Computed values

* orthorhombic Fe3Pd (0 1 0) surface in Cmmm, 6.3 Å film: DFT (PBE) mean distance to the nearest neighbour 2.504 Å, distance between the film's outermost nuclei 4.567 Å, shortest distance between two atoms 2.460 Å
* orthorhombic ZrTiSi2 in Pmn21, V_Ti^0, 32-atom cell: DFT (PBE) density of states within about 0.4 eV of the Fermi level 0.453 states/eV per atom
* trigonal In2SeS in P-3m1, atomically thin sheet, 3 layers: PBE+D3(BJ) theoretical smallest direct gap 1.020 eV
* tetragonal HfO2 (hafnium oxide) in P42/nmc: DFT (PBE) lattice constant a 3.603 Å, lattice constant c 5.241 Å, density 10.28 g/cm³, mean distance to the nearest neighbour 2.074 Å, shortest distance between two atoms 2.074 Å [experiment: HfO2 (phase not stated): density = 10.108 g/cm³ (X-ray diffraction)]
* Sb2STe2 in R3m: PET-OMAD-S+D3(BJ) (machine-learned potential) shear modulus (Hill average) 20.20 GPa, Young's modulus (Hill average) 53.40 GPa, elastic constant C11 76.54 GPa, elastic constant C12 31.71 GPa, elastic constant C13 42.52 GPa, elastic constant C33 62.02 GPa
* monoclinic TaNbO5 in P21/m: r2SCAN meta-GGA theoretical widest gap near the Fermi level 2.339 eV, theoretical gap between filled and empty levels 2.339 eV
* HfZrSn2Te8, atomically thin sheet: PET-OMat-S (machine-learned potential) energy of mixing from ZrSnTe4 and HfSnTe4 as such sheets -0.163 meV/atom
* orthorhombic Ti2Pt2AlAs (1 0 0) surface in Pmn21, 7.7 Å film: PET-OMAD-S (machine-learned potential) surface energy 1.79 J/m²